{"formula": "monoclinic HfO2", "sg": "P21/c", "case": "N on O's site next to interstitial Li", "xc": "r2SCAN", "remark": "some electrons of N_O–Li_i(-2) may be the host's own", "trap level Et − Ev (0/2−) [eV]": 4.81}